DFT results

## K₂SnSeTe (space group P2₁/m, monoclinic)
DFT (r2SCAN) results
ΔH_f: -0.98 eV per atom